Simulation summary

We ran r2SCAN+rVV10 on Pb3Te2Se (P-3m1) and found that its static k value is 248.7. When aluminogermanate sodalite Li4Al3Ge3O12Cl is calculated with r2SCAN, the static k value is 5.4. We ran r2SCAN+D4 on CuC4N3 (P21) and found that its static k value is 4.8. We ran r2SCAN on monoclinic Li6Zr4S11 (C2/m, no. 12) and found that its static k value is 44.7. When rhombohedral BaCa3Zr4O12 (R3, no. 146) is calculated with r2SCAN, the static k value is 30.6. We ran r2SCAN+rVV10 on BaHfS3 (I4/mcm) and found that its static k value is 50.2. When monoclinic TeO2 (C2/c, no. 15) is calculated with PBEsol, the static k value is 11.7. As measured, TeO2 (P41212) has a static permittivity of 23.4 (single crystal, 298 K). We ran r2SCAN on rhombohedral La3O2NSe (R3m, no. 160) and found that its static k value is 23.7. When KIn(OH)4 (C2) is calculated with r2SCAN, the static k value is 9.5. When KB2F7 (Pc) is calculated with r2SCAN+rVV10, the static k value is 4.7. When rhombohedral NaScTi2O6 (R3, no. 146) is calculated with HSE06, the static k value is 30.2. We ran r2SCAN+rVV10 on orthorhombic Tl2GeI4 (P21212, no. 18) and found that its static k value is 23.5. When orthorhombic KNaSe (Pnma, no. 62) is calculated with r2SCAN+rVV10, the static k value is 7.5. We ran r2SCAN+rVV10 on orthorhombic Cs2SnP2 (Ibam, no. 72) and found that its static k value is 10.1. When tetragonal PbCeV2O8 (I-4m2, no. 119) is calculated with r2SCAN, the static k value is 26.6. We ran r2SCAN on tetragonal Cu2GaAlS4 (I-4, no. 82) and found that its static k value is 8.8. When tetragonal PbGa2S4 (I4, no. 79) is calculated with r2SCAN+rVV10, the static k value is 29.3. We ran r2SCAN on monoclinic Cd2P2O7 (C2/m, no. 12) and found that its static k value is 8.8. When α-PbF2 (Pnma) is calculated with HSE06, the static k value is 48.8. As measured, PbF2 (cubic, Fm-3m) has a static permittivity of 29.3 (temperature doubtful, printed as about 20 K). We ran r2SCAN+rVV10 on KMgBr3 (Cmcm) and found that its static k value is 6.9. We ran r2SCAN on monoclinic KTaW2O9 (Cm, no. 8) and found that its static k value is 38.4. When trigonal Mg2SiO4 (P-3m1, no. 164) is calculated with r2SCAN, the static k value is 7.5. Measurements on Mg2SiO4 (forsterite, Pnma) find a static permittivity of 6.2 (at 1 MHz). We ran r2SCAN on orthorhombic Li2GeO3 (Cmc21, no. 36) and found that its static k value is 6.4. Experimentally, it has a static permittivity of 9.5. When monoclinic BeSn2F6 (C2, no. 5) is calculated with r2SCAN+rVV10, the static k value is 10.5.